| Crystal | Space group | System | Method | Remark | Result |
|---|---|---|---|---|---|
| Li₂ZrTeO₆ | No. 146 | electrons | HSE06 with spin–orbit coupling | - | Seebeck coefficient (1e+18 cm⁻³ doping, 300 K) -554 μV/K; Seebeck coefficient (1e+19 cm⁻³ doping, 300 K) -357 μV/K; Seebeck coefficient (1e+20 cm⁻³ doping, 300 K) -171 μV/K; Seebeck coefficient (1e+21 cm⁻³ doping, 300 K) -50 μV/K |
| BaCaMgAs₂ | No. 36 | - | r2SCAN+rVV10 | - | enthalpy of formation -1.32 eV/atom |
| FeAl | P4/mmm | - | r2SCAN | - | mean on-site interatomic force constant (IFC) for Fe 147 N/m; mean on-site interatomic force constant (IFC) for Al 147 N/m |
| Bi₂MgO₄ | No. 12 | at a temperature of 300 K | r2SCAN | - | median mean free path of heat-carrying phonons 14 nm; median vg of heat-carrying phonons 2.4 km s⁻¹; median relaxation time of heat-carrying phonons 6.9 ps |
| Cd₄TeS₃ | No. 160 | - | r2SCAN+rVV10 | - | computed energy band gap 0.21 eV |
| Mg₃FeO₄ | No. 11 | - | r2SCAN+U | without LO-TO splitting | highest phonon wavenumber at q = 0 (without LO–TO splitting) 670 cm-1 |
| PdP₂S₆ | No. 5 | - | HSE06 | - | electronic dielectric constant 8.91; refractive index 2.98; n_max − n_min 0.953; below-bandgap Fresnel reflectance 0.248; optical polarizability 32.5 Å³ per formula unit |
| KCa₄(BO₃)₃ | No. 40 | - | r2SCAN | - | na 1.721; refractive index for light polarized along the b axis 1.715; refractive index for polarisation parallel to the c-axis 1.753 |
| CaCrO(PO₄) | No. 15 | - | r2SCAN+U | - | maximum phonon frequency 1102 cm-1; highest zone-center longitudinal optical phonon frequency 1100 cm-1; phonon band center 461 cm-1; ΘD from the first moment of the phonon DOS 884 K; largest frequency gap in the phonon band structure 142 cm-1; zero-point energy (ZPE) 85.7 meV atom⁻¹ |
| Pt₂Ge₃ | No. 62 | - | r2SCAN with spin–orbit coupling | The undoped crystal's own electrons and holes change the coefficient by 10 μV/K or more up to 10²¹ per cm³ at 300 K, up to 10²¹ at 600 K and up to 10²¹ at 900 K, and the second set's often at heavier doping and lower temperature too. Those values, of which some even have their sign reversed, hang on the overlap, and on giving electrons and holes the same relaxation time | relaxation-time-normalized electrical conductivity of the undoped crystal parallel to the c axis at 300 K 290 ×10¹⁸ per Ω m s; relaxation-time-normalized electrical conductivity of the undoped crystal parallel to the c axis at 600 K 290 ×10¹⁸ per Ω m s; relaxation-time-normalized electrical conductivity of the undoped crystal parallel to the c axis at 900 K 290 ×10¹⁸ per Ω m s |
| Ag₂HgGeTe₂S₂ | No. 42 | - | HSE06 with spin–orbit coupling | - | relaxation-time-normalized electrical conductivity of the undoped crystal parallel to the c axis at 300 K 0.00025 ×10¹⁸ per Ω m s; relaxation-time-normalized electrical conductivity of the undoped crystal parallel to the c axis at 600 K 0.049 ×10¹⁸ per Ω m s; relaxation-time-normalized electrical conductivity of the undoped crystal parallel to the c axis at 900 K 0.34 ×10¹⁸ per Ω m s |
| AuCr₃O₈ | No. 12 | - | r2SCAN+U | - | Au-projected mean phonon frequency 82 cm-1; Cr-projected mean phonon frequency 394 cm-1; O-projected mean phonon frequency 447 cm-1 |
| melilite-type Y₂Be₂SiO₇ | - | - | r2SCAN | - | electronic dielectric constant 3.39; phonon contribution to the static permittivity 7.35; refractive index 1.84; n_max − n_min 0.037; below-bandgap Fresnel reflectance 0.088; optical polarizability 13.3 Å³ per formula unit |
| Nb2O5 | P21/m | - | r2SCAN+rVV10 | - | maximum phonon frequency 1025 cm-1; highest zone-center longitudinal optical phonon frequency 1025 cm-1; phonon band center 389 cm-1; ΘD from the first moment of the phonon DOS 746 K; largest frequency gap in the phonon band structure 0 cm-1; zero-point energy (ZPE) 72.3 meV atom⁻¹ |
| Sr₂NbWN₅ | No. 36 | at a temperature of 300 K | r2SCAN | - | third- to second-order force ratio F3/F2 in percent at classical thermal displacements 15; percent of heat-carrying phonon scattering due to four-phonon processes 5; percentage contribution of tunneling to thermal conductivity 6 |
| CaSnF₆ | No. 225 | holes | r2SCAN with spin–orbit coupling | The holes are so heavy that they may hop rather than move in bands, which the calculation assumes | Seebeck coefficient (1e+18 cm⁻³ doping, 300 K) 833 μV/K; Seebeck coefficient (1e+19 cm⁻³ doping, 300 K) 634 μV/K; Seebeck coefficient (1e+20 cm⁻³ doping, 300 K) 436 μV/K; Seebeck coefficient (1e+21 cm⁻³ doping, 300 K) 237 μV/K |
| NbNiAs2 | Pnma | - | r2SCAN | - | Tc with μ* = 0.10 0.11 K; Tc with μ* = 0.16 0.00 K |
| W2NiB2 | Immm | - | r2SCAN with spin–orbit coupling | The undoped crystal's own electrons and holes change the coefficient by 10 μV/K or more up to 10²¹ per cm³ at 300 K, up to 10²¹ at 600 K and up to 10²¹ at 900 K, and the second set's often at heavier doping and lower temperature too. Those values hang on the overlap, and on giving electrons and holes the same relaxation time. r2SCAN can close a real gap. HSE06 gives these bands no gap | thermoelectric power of the undoped crystal parallel to the c axis at 300 K -17 μV/K; thermoelectric power of the undoped crystal parallel to the c axis at 600 K -19 μV/K; thermoelectric power of the undoped crystal parallel to the c axis at 900 K -24 μV/K |
| KSnAs | No. 186 | - | r2SCAN with spin–orbit coupling | The undoped crystal's own electrons and holes change the coefficient by 10 μV/K or more up to 10¹⁸ per cm³ at 900 K, and the second set's often at heavier doping and lower temperature too. Those values hang on the gap, and on giving electrons and holes the same relaxation time. r2SCAN usually makes a gap too narrow. HSE06 gives these bands a gap of 0.87 eV | intrinsic carrier density at 600 K 1.8e+16 cm⁻³; intrinsic carrier density at 900 K 4.8e+17 cm⁻³ |
| Ag₂HgGeS₄ | No. 121 | - | r2SCAN | - | maximum phonon frequency 387 cm-1; highest zone-center longitudinal optical phonon frequency 385 cm-1; phonon band center 172 cm-1; ΘD from the first moment of the phonon DOS 330 K; largest frequency gap in the phonon band structure 71 cm-1; zero-point energy (ZPE) 32.0 meV atom⁻¹ |
| MgHg2CdS4 | I-42m | - | r2SCAN | - | temperature derivative of the valence band maximum energy at 300 K without thermal expansion 0.13 meV/K; zero-point renormalization of the valence band maximum at fixed lattice parameters 52 meV; VBM renormalization at 300 K without thermal expansion 74 meV |
| LiBeBO₃ | No. 2 | - | r2SCAN | - | frequency of the strongest IR mode 1334 cm-1; absolute infrared intensity of the most intense band 1092 km/mol; total infrared intensity 4724 km/mol; frequency of the highest polar LO mode 1509 cm-1 |
| ScAuGe | F-43m | - | r2SCAN | - | square root of the per-axis mean-square displacement (MSD) of Sc at 298 K 0.082 Å; square root of the per-axis mean-square displacement (MSD) of Au at 298 K 0.082 Å; square root of the per-axis mean-square displacement (MSD) of Ge at 298 K 0.079 Å |
| K₆Si₂O₇ | No. 14 | holes | HSE06 with spin–orbit coupling | The holes are so heavy that they may hop rather than move in bands, which the calculation assumes | Seebeck coefficient (1e+18 cm⁻³ doping, 600 K) 799 μV/K; Seebeck coefficient (1e+19 cm⁻³ doping, 600 K) 600 μV/K; Seebeck coefficient (1e+20 cm⁻³ doping, 600 K) 402 μV/K; Seebeck coefficient (1e+21 cm⁻³ doping, 600 K) 201 μV/K |
| Hf₂N₂S | No. 71 | holes | r2SCAN with spin–orbit coupling | - | Seebeck coefficient (1e+18 cm⁻³ doping, 600 K) 580 μV/K; Seebeck coefficient (1e+19 cm⁻³ doping, 600 K) 383 μV/K; Seebeck coefficient (1e+20 cm⁻³ doping, 600 K) 194 μV/K; Seebeck coefficient (1e+21 cm⁻³ doping, 600 K) 45 μV/K |
| Zn₂Mn₃O₈ | No. 186 | at a temperature of 600 K | r2SCAN+U | - | frequency ω at which the normalized cumulative κL reaches 50% 81 cm-1; frequency ω at which the normalized cumulative κL reaches 90% 262 cm-1 |
| Cs2V2O6·H2O | Pbcm | - | r2SCAN | - | Cs-projected mean phonon frequency 55 cm-1; V-projected mean phonon frequency 404 cm-1; O-projected mean phonon frequency 397 cm-1; H-projected mean phonon frequency 1685 cm-1 |
| NaLi₂Sb | No. 225 | - | r2SCAN | - | static dielectric constant κ 15.3 |
| ZnS2O7 | P-1 | electrons | HSE06 with spin–orbit coupling | - | Seebeck coefficient (1e+18 cm⁻³ doping, 900 K) -559 μV/K; Seebeck coefficient (1e+19 cm⁻³ doping, 900 K) -362 μV/K; Seebeck coefficient (1e+20 cm⁻³ doping, 900 K) -176 μV/K |
| La6Ge3S14 | P3 | - | r2SCAN with spin–orbit coupling | - | intrinsic σ/τ along the a axis at 900 K 0.00039 ×10¹⁸ per Ω m s; relaxation-time-normalized electrical conductivity of the undoped crystal parallel to the c axis at 900 K 0.0012 ×10¹⁸ per Ω m s |
| Zn8Se7S | F-43m | electrons | r2SCAN with spin–orbit coupling | - | Seebeck coefficient (1e+18 cm⁻³ doping, 600 K) -332 μV/K; Seebeck coefficient (1e+19 cm⁻³ doping, 600 K) -153 μV/K; Seebeck coefficient (1e+20 cm⁻³ doping, 600 K) -47 μV/K |
| SrAg₂Ge₂ | No. 139 | - | r2SCAN with spin–orbit coupling | The undoped crystal's own electrons and holes change the coefficient by 10 μV/K or more up to 10²⁰ per cm³ at 300 K, up to 10²¹ at 600 K and up to 10²¹ at 900 K, and the second set's often at heavier doping and lower temperature too. Those values hang on the overlap, and on giving electrons and holes the same relaxation time. r2SCAN can close a real gap | σ/τ (undoped, 300 K) 580 ×10¹⁸ per Ω m s; σ/τ (undoped, 600 K) 580 ×10¹⁸ per Ω m s; σ/τ (undoped, 900 K) 580 ×10¹⁸ per Ω m s |